DFT results

Calculations on ThCr2Si2-type BaRh<sub>2</sub>As<sub>2</sub> with HSE yield a V/N of 21.0 A^3/atom. Calculations on TiSiO<sub>4</sub> (titanium orthosilicate) (space group F-43m) with SevenNet-l3i5 (machine-learned potential) yield a V/N of 21.0 A^3/atom. With DFT-LDA, we obtain for Cs<sub>2</sub>CaI<sub>3</sub>Cl (space group Immm) a V/N of 42.1 A^3/atom. With GGA-PBEsol, we obtain for GaAl<sub>2</sub>BN<sub>4</sub> (space group P3m1) a V/N of 9.6 A^3/atom.